Relaxed structures from a DFT study of a free-standing 0.59 nm thick (001) film of TaAs (I41md); 4 atomic layers, unlike faces with the top one Ta-terminated, with 8.4 N atoms/nm² adsorbed in an ordered layer on the top face

They can include metastable forms, forms that only their symmetry keeps from distorting, and reference structures, such as a clean host or a free molecule. Many lattices were held, and may come from another functional.

A film (2 As, 1 N and 2 Ta atoms), relaxed in PBEsol:
5
Lattice="3.4446 0 0 0 3.4446 0 0 0 18.9" pbc="T T F"
As 2.085 0.003 7.442
Ta 0.362 1.726 8.419
As 2.085 1.726 10.323
Ta 0.362 0.003 11.505
N 0.362 1.726 12.457

A film (2 As, 1 N and 2 Ta atoms), relaxed in r2SCAN:
5
Lattice="3.4446 0 0 0 3.4446 0 0 0 18.9" pbc="T T F"
As 2.085 0.003 7.376
Ta 0.362 1.726 8.394
As 2.085 1.726 10.312
Ta 0.362 0.003 11.555
N 0.362 1.726 12.509

A film (2 As, 1 N and 2 Ta atoms), relaxed in PBEsol:
5
Lattice="3.4446 0 0 0 3.4446 0 0 0 18.9" pbc="T T F"
As 1.74 2.641 7.419
Ta 0.017 0.91 8.575
As 1.74 2.508 10.058
Ta 0.017 0.774 11.513
N 1.74 0.947 12.375

A film (2 As, 1 N and 2 Ta atoms), relaxed in r2SCAN:
5
Lattice="3.4446 0 0 0 3.4446 0 0 0 18.9" pbc="T T F"
As 1.74 2.645 7.404
Ta 0.017 0.914 8.559
As 1.74 2.515 10.043
Ta 0.017 0.778 11.533
N 1.74 0.927 12.4
